{"formula": "amorphous SiO2 surface carrying 4.1 × 10¹⁴ OH/cm²", "case": "band of the Si-O stretch of OH bonded to Si (mixed with the motion of the slab's own bonds; one mode per cell) at the reacting site after the step O-H* + (O)2Hf(C5H5)(NMe2)* → (O)3Hf(C5H5)* + HNMe2 (earlier: HfCp(NMe2)3 binds at O-H and loses NMe2 as HNMe2, then the grafted group loses NMe2 as HNMe2 to another O-H), cell covering 1.5 square nanometres", "xc": "r2SCAN+rVV10", "remark": "not checked against measurements; one small patch, and a learned potential made the glass; the product may have lower forms", "IR intensity per cell from the dynamic dipole normal to the surface [km/mol]": 0.3}
{"formula": "HfO2", "sg": "Pca21, no. 29", "case": "silicon-zirconium pair (Si(Hf)–Zr(Hf)), charge state -1, total spin 1/2, approximate point group C1", "xc": "HSE06 hybrid DFT", "remark": "the electron may be partly the host's own", "net spin magnetization summed over all Hf sites [electrons]": 0.05, "net spin magnetization summed over all O sites [electrons]": 0.35, "net spin magnetization summed over all Si sites [electrons]": 0.60, "net spin magnetization summed over all Zr sites [electrons]": 0.01}
{"formula": "homogeneous gas reaction B(CH3)3 + NH2 → B(CH2)(CH3)2 + NH3 (abstraction route)", "xc": "ωB97M-V//ωB97X-D3(BJ)", "Eckart transmission coefficient for the highest-energy transition state at 100 °C": 5.5, "Eckart transmission coefficient for the highest-energy transition state at 200 °C": 2.8, "Eckart transmission coefficient for the highest-energy transition state at 300 °C": 2, "Eckart transmission coefficient for the highest-energy transition state at 400 °C": 1.7}
{"formula": "fluorinated m-ZrO2(-111) with 18.0 F/nm²", "case": "ligand transfer F* + BCl3 → Cl* + BFCl2, which hands Cl to a top Zr atom (originally bonded to 5 F and 3 O; already with 1 Cl in place of as many F), simulation cell with a 1.33 nm² cross-section parallel to the surface", "xc": "RPBE//r2SCAN+rVV10", "remark": "not checked against measurements; a surface atom is also pulled from its site; the product has a lower form; the starting surface has a lower form; the surface is metastable, as it has a lower form", "ΔE_rxn (separated reactants → separated products) [eV]": -1.02, "product desorption energy [eV]": -0.83}
{"formula": "conversion of adsorbed N2O to adsorbed N2 plus adsorbed oxygen on Ru(0001) covered beforehand by 1.3 DMBD per nm²", "case": "1.59 nm² cell, dmbd: 2,3-dimethylbutadiene", "xc": "r2SCAN+rVV10//rev-vdW-DF2", "remark": "not checked against measurements", "reaction energy for separately adsorbed reactants and products [eV]": -3.01}
{"formula": "Pd-decorated bcc Mo Σ3(110) twist GB", "case": "solute swapped for a Mo atom 1.2 Å from the plane of the boundary, one per 0.84 nm² of boundary area", "xc": "r2SCAN meta-GGA", "remark": "this method missed its lab check", "segregation energy from substitutional solution in bulk molybdenum (negative when the solute is bound) [eV]": -0.47}
{"formula": "HfZrO4", "sg": "Pc, no. 7", "case": "silicon-vacancy pair (Si(Hf)–V(O)), polar orthorhombic phase, Hf and Zr in alternate (001) planes, charge +1, spin 1/2, on the O site with 2 Hf and 2 Zr at a mean 2.19 Å, about C1 symmetry, nucleus: Zr with 6 O at 2.06 to 2.27 Å, 3.4 Å from the atom with the most spin", "xc": "DD-PBE0 on HSE06 geometries", "remark": "hardly checked against measurements for such a metal; this charge is never the stable one; the orbital term is left out, and may be large; the isotropic part lacks core polarization", "axial hyperfine parameter b of ⁹¹Zr (defined by A∥ = a + 2b) [MHz]": -8.77}
{"formula": "wurtzite GaN", "case": "germanium-vacancy pair (Ge(Ga)–V(N)), charge +1, spin 1/2, about C3v symmetry, nucleus: N with 4 Ga at 1.94 to 1.95 Å, 4.93 Å from the atom with the most spin, mean of 3 alike", "xc": "r2SCAN on HSE06 geometries", "remark": "in a test radical the isotropic part was over 25% off the all-electron value", "¹⁴N isotropic hyperfine coupling constant [MHz]": 16.3, "nitrogen-14 anisotropic hyperfine parameter (A∥ − a)/2 [MHz]": 2.01}